Simulation summary

compound & method & remark & barrier height from the separately adsorbed reactants [eV] \\
\hline
surface reaction CH$_{3}$C(CH$_{2}$)C(CH$_{2}$)(CH$_{3}$)O(ads) + O(ads) → CH$_{3}$C(CH$_{2}$)(O)C(CH$_{2}$)CH$_{2}$(ads) + OH(ads) on Ru(10$\bar{1}$1) & optB88-vdW//rev-vdW-DF2 & the same calculation in rev-vdW-DF2 missed its lab check & 1.51 \\
surface reaction CH$_{3}$C(C)O(ads) + O(ads) → CH$_{2}$C(C)O(ads) + OH(ads) on Mo(110) & optB88-vdW//rev-vdW-DF2 & the same calculation in rev-vdW-DF2 missed its lab check & 1.52 \\